LiO (11-20) covered by Co2MnSi (110); r²SCAN+rVV10 with HSE06 band edges (remark: this method failed a lab check: a barrier's change between two metals on one substrate); Schottky barrier Φn 1.35 eV; Schottky barrier Φp 3.02 eV
InGaP (93.75% In)/In0.5625Al0.4375As0.75P0.25, (001) orientation, at the in-plane lattice constant of In0.5Ga0.5As; HSE06 + SOC; conduction band offset ΔEc (positive if lower in In0.9375Ga0.0625P) 0.245 eV; valence band offset ΔEv (positive if lower in In0.5625Al0.4375As0.75P0.25) -0.130 eV; calculated Eg(In0.9375Ga0.0625P) 1.393 eV; calculated Eg(In0.5625Al0.4375As0.75P0.25) 1.508 eV
W3Ta on amorphous ZrO2; r2SCAN (remark: a learned potential made the glass; this method failed a lab check: effective work function on HfO₂); effective work function 3.948 eV
Mg on c-BN(110); r²SCAN with HSE06 band edges (remark: this method failed its lab check); Schottky barrier Φn 2.60 eV; Schottky barrier Φp 3.18 eV